First-principles data

[harmonic transition-state theory on rev-vdW-DF2] breakdown of RhCl(PF3)2* into RhCl(PF3)* and PF3* on an Rh(211) surface carrying a preadsorbed O layer of 7.9 atoms per nm², surface cell area 1.78 nm² (remark: this method missed its lab check on clean surfaces' barriers; the surface itself rearranges; the layer rearranges into a higher form than its reference, and a lower one may exist; it may split as it lands; the barrier may be far too high, as the path may not begin at the reactant's lowest pose; may be too fast, as any rise to the separated fragments isn't counted): log10 kf(200 °C) in s⁻¹ = 7.7, log10 kf(300 °C) in s⁻¹ = 8.5, log10 kf(400 °C) in s⁻¹ = 9.0
[harmonic transition-state theory on RPBE//rev-vdW-DF2] surface reaction CH3CH(CH3)OH_ads → CH3C(CH3)OH_ads + H_ads on Ru(0001) with 2.9 × 10¹⁴ cm⁻² of preadsorbed CH2CHCH2, surface cell area 1.02 nm² (remark: may be too fast, as any rise to the separated fragments isn't counted; the reactant is unbound in this method, so this means little): log10 kf(200 °C) in s⁻¹ = -1.3, log10 kf(300 °C) in s⁻¹ = 1.0, log10 kf(400 °C) in s⁻¹ = 2.7
[harmonic transition-state theory on r²SCAN+rVV10//rev-vdW-DF2] reaction Al(C2H5)2(MeCp)* → Al(C2H5)2* + (MeCp)* on Al-terminated D023-ZrAl3(110) (remark: the same calculation in rev-vdW-DF2 missed its lab check on barriers; a reactant or product has no intact minimum): log10 kf(200 °C) in s⁻¹ = 9.4, log10 kf(300 °C) in s⁻¹ = 10.0, log10 kf(400 °C) in s⁻¹ = 10.4, common logarithm of the reaction probability per molecule striking the surface from the gas at 300 °C = 0.0
[harmonic transition-state theory on rev-vdW-DF2] elementary step cyclo[C(CH2)CCCHCH(O)]* → cyclo[C(CH)CCCHCH(O)]* + H* on the Ir(100) surface (remark: this method missed its lab check on barriers): log10 kf(200 °C) in s⁻¹ = 5.1, log10 kf(300 °C) in s⁻¹ = 6.6, log10 kf(400 °C) in s⁻¹ = 7.6, log₁₀(k_−1/s⁻¹), reverse step, per site with θ = 1 for each reacting adsorbate, T = 300 °C = 7.7
[harmonic transition-state theory on RPBE//rev-vdW-DF2] reaction SiCH3* + H* → CH4* + Si* on Sc/Si-terminated ScSi(010) (axes c < a < b) (remark: only an estimate, as no saddle converged): log10 of the forward rate constant in site⁻¹ s⁻¹ at 200 °C and unit coverages = 1.9, log10 of the forward rate constant in site⁻¹ s⁻¹ at 300 °C and unit coverages = 3.9, log10 of the forward rate constant in site⁻¹ s⁻¹ at 400 °C and unit coverages = 5.3, log₁₀(k_−1/s⁻¹), reverse step, per site with θ = 1 for each reacting adsorbate, T = 300 °C = -2.0
[harmonic transition-state theory on RPBE//rev-vdW-DF2] the reaction Al(N(CH3)2)2(Me-amd)* → Al(N(CH3)2)(Me-amd)* + N(CH3)2* on Al-terminated NiAl(100), Me-amd: N,N'-dimethylacetamidinate (remark: the barrier may be far too high, as the path may not begin at the reactant's lowest pose; no saddle, as the path falls straight to the products): log10 kf(200 °C) in s⁻¹ = 5.5, log10 kf(300 °C) in s⁻¹ = 6.8, log10 kf(400 °C) in s⁻¹ = 7.7, log₁₀(k_−1/s⁻¹), reverse step, per site with θ = 1 for each reacting adsorbate, T = 300 °C = 6.4, common logarithm of the reaction probability per molecule striking the surface from the gas at 300 °C = -3.2
[harmonic transition-state theory on RPBE//rev-vdW-DF2] the reaction acac* → CH3C(CH)O* + CH3CO* on Al/Cu-terminated η2-CuAl(001) (axes b < c < a), acac: acetylacetonate: log10 kf(200 °C) in s⁻¹ = 4.4, log10 kf(300 °C) in s⁻¹ = 5.7, log10 kf(400 °C) in s⁻¹ = 6.5, log₁₀(k_−1/s⁻¹), reverse step, per site with θ = 1 for each reacting adsorbate, T = 300 °C = 5.4
[harmonic transition-state theory on optB88-vdW//rev-vdW-DF2] surface reaction HCOOH_ads → COOH_ads + H_ads on Mo(321) with 3.6 × 10¹⁴ cm⁻² of preadsorbed N(CH3)2, surface cell area 1.11 nm² (remark: the same calculation in rev-vdW-DF2 missed its lab check on clean surfaces' barriers): log10 kf(200 °C) in s⁻¹ = 11.5, log10 kf(300 °C) in s⁻¹ = 11.8, log10 kf(400 °C) in s⁻¹ = 12.1, log₁₀(k_−1/s⁻¹), reverse step, per site with θ = 1 for each reacting adsorbate, T = 300 °C = 3.7